DFT results

Sb-substituted Cu(100) with 25% Sb in the first atomic layer by RPBE (remark: the added element's arrangement is assumed) → vacuum work function 4.25 eV